Simulation summary

- [Bi(C6H6O7)(H2O)5]⁺ in aqueous solution, dodecahedral, singlet, ligand bound by 1 alcohol OH and 2 carboxyl O, protonated at carboxyl O and coordinated alcohol O; ligand, in any protonation state: citrate: B3LYP-D4/C-PCM with 12 explicit outer waters average bond distance between Bi and the carboxyl O of the ligand 2.306 Å, ⟨r(Bi–OH_alcohol)⟩ 2.569 Å, mean Bi–O(H2O) bond length 2.604 Å, number of H-bonds donated to outer-shell waters 10, number of hydrogen bonds accepted from outer-sphere water molecules 6